Simulation summary

Te-I; DFT (PBE); calculated energy gap between occupied and unoccupied states: 0.000 eV
trigonal Cd6S3SeTe2 (P3m1, #156), I_Te center (site 1 of 2), 1-in-6 replacement; DFT (PBE); calculated energy gap between occupied and unoccupied states: 0.000 eV
HLiO, V_H^0 center in a sheet, calculated in a cell of 24 atoms; HSE03; calculated energy gap between occupied and unoccupied states: 3.278 eV; total spin magnetic moment of the cell: 1 μB; maximum spin magnetic moment on a single atom: 0.731 μB
orthorhombic CdO (Imm2, #44), ε_biaxial = -1%, strain plane (110); DFT (PBEsol); calculated energy gap between occupied and unoccupied states: 0.000 eV
rhombohedral AsIn2P (R3m, #160), Zn_In center (next to 1 As and 3 P), 1-in-14 replacement; DFT (PBE); calculated energy gap between occupied and unoccupied states: 0.000 eV
CdZnO2 (P3m1), N substituting for O (next to 1 Cd and 3 Zn), 25% N; B3LYP; calculated energy gap between occupied and unoccupied states: 0.000 eV
tetragonal GeO4Sn (P-421m, #113), V_Sn^0 center, calculated in a cell of 24 atoms; HSE06 hybrid DFT; calculated energy gap between occupied and unoccupied states: 0.967 eV; total spin magnetic moment of the cell: 4 μB; maximum spin magnetic moment on a single atom: 0.701 μB
trigonal Mo3S4Te4W (P3m1, #156), Cl_S center (site 3 of 4), 1-in-16 replacement; r2SCAN+rVV10; calculated energy gap between occupied and unoccupied states: 0.000 eV
monoclinic GaN6Sc5 (Pm, #6), Ga_i^0 center, calculated in a cell of 24 atoms; DFT (PBEsol); calculated energy gap between occupied and unoccupied states: 0.000 eV; calculated maximum bandgap in the neighbourhood of the Fermi energy: 0.207 eV
rhombohedral PbSSnTe (R3m, #160), V_S^0 center, calculated in a cell of 28 atoms; DFT (PBEsol); calculated energy gap between occupied and unoccupied states: 0.076 eV
BeSnAs2 (R3m); DFT (PBEsol); calculated energy gap between occupied and unoccupied states: 0.000 eV
trigonal AlGa2Sb3 (P3m1, #156); DFT (PBE); calculated energy gap between occupied and unoccupied states: 0.051 eV